{"compound": "thermal ALD of Rh on Rh(100) using Rh(C2H4)2(acac) and O3", "system": "doses: 10 Pa for 2 s then 100 Pa for 10 s, with 5 s purges, acac: acetylacetonate", "method": "a mean-field microkinetic model on rev-vdW-DF2 (worse than guessing on published processes)", "remark": "this model missed its lab check; the model has no sink for the precursor's carbon, so any that stays limits growth; saturation is unsure, as dense layers rebuild the surface; self-limited growth", "net Rh growth per cycle (100 °C) [atoms/nm²]": 1.8, "net Rh growth per cycle (200 °C) [atoms/nm²]": 1.8, "net Rh growth per cycle (300 °C) [atoms/nm²]": 1.4, "net Rh growth per cycle (400 °C) [atoms/nm²]": 1.4}